First-principles data

With r²SCAN+rVV10, we obtain for a neutral Cs vacancy in Cs2GeAs2 (Ibam) (30-atom cell) (remark: doubtful: the moment doesn't fit the electron count, so bands are partly filled on this k-mesh) a net spin moment of the cell of 0.778 μB and a largest spin moment on one atom of 0.085 μB. With hybrid DFT (HSE06), we obtain for Hg₅O₄Br₂ (#72) a theoretical widest gap near the Fermi level of 1.235 eV and a theoretical gap between filled and empty levels of 1.235 eV. With PET-OMAD-S (machine-learned potential), we obtain for Pd₂Ge₃ (#62) an energy of formation of -0.37 eV/atom. With DFT (PBEsol), we obtain for the (112̄0) facet of BaIrPdO₆ (#149) (5.2 Å film) (remark: doubtful) a largest spin moment on one atom of 0.099 μB. With DFT (r2SCAN), we obtain for CuIn2Se3Cl (P1) a theoretical widest gap near the Fermi level of 0.930 eV and a theoretical gap between filled and empty levels of 0.930 eV. Calculations on an iridium-on-ruthenium substitution (Ir_Ru) in Zr₂RuZn (#123) (1 in 8) with PET-OMat-S (machine-learned potential) yield a substitution energy of -0.53 eV. Calculations on the (001) facet of La₃PSe₂ (#71) (19.2 Å film) with r²SCAN+SOC yield a work function of 2.38 eV. With DFT (PBEsol), we obtain for a (100) slab of Fe₇Ni₃ (about 13 Å thick ({110} on the underlying cubic axes), with Ru for the outermost Fe) a mean distance to the nearest neighbour of 2.438 Å, a height between the outermost atoms of 11.23 Å and a distance from a replaced site to the nearest atom of the rest of the film of 2.415 Å. Calculations on a bismuth-on-tellurium substitution (Bi_Te) in Ga₂S₂Te (#109) (1 in 8) with DD-r²SCANH yield a theoretical widest gap near the Fermi level of 2.249 eV, a theoretical gap between filled and empty levels of 2.249 eV, a net spin moment of the cell of 1 μB and a largest spin moment on one atom of 0.417 μB. Calculations on a (001) film of Fe2Pt (about 11 Å thick, with Co for the outermost Fe) with hybrid DFT (HSE06) yield a net moment of 2.06 μB/atom. Calculations on a beryllium-on-zinc substitution (Be_Zn) in spinel ZnGa₂O₄ (#227) (1 in 4) with AM05 yield a theoretical widest gap near the Fermi level of 2.892 eV and a theoretical gap between filled and empty levels of 2.892 eV. Calculations on neutral interstitial phosphorus (Pᵢ) in Y₂RuNi₃P₄ (#115) (30-atom cell, from the pure elements) with DFT (PBEsol) yield a defect formation energy of 3.23 eV.